Calculated properties

bare Ru(0001), reaction RuO4 → RuO3* + O* at a full inhibitor layer of butanal (bound by butanal → C4H7O* + ½ H2; 3.8 per nm²), 1.57 nm² cell
functional: r2SCAN+rVV10
remark: not checked against measurements; the inhibitors move aside, over an unknown barrier
E(adsorbed products) − E(separated reactants): -3.69 eV

the reaction cyclo[C(CH2CH3)CH2CH2CHCHCH]* → cyclo[C(CH2CH3)CH2CHCHCHCH]* + H* on Mo(111)
functional: r2SCAN+rVV10//rev-vdW-DF2
remark: not checked against measurements
reaction energy with each species adsorbed separately: -0.25 eV